Simulation summary

TiTa4 [R-3m], -2.4% biaxial strain in the (0001) plane | PET-OMAD-S (machine-learned potential) | atomic volume: 17.1 A^3/atom